Q: What does ωB97X-D3(BJ) give for the insertion reaction NbF5 + GeH2 → Nb(GeH2F)F4 in the gas phase (remark: the bond is only partly broken in the product)?
A: The product Nb-F distance for the bond that was broken is 2.22 Å, the Mayer bond index for the cleaved Nb-F bond in the product is 0.30, the length of the newly formed Nb–Ge bond in the product is 2.59 Å, the product Mayer bond order for the newly created Nb–Ge bond is 0.89, the length of the newly formed Ge–F bond in the product is 1.88 Å and the product Mayer bond order for the newly created Ge–F bond is 0.57.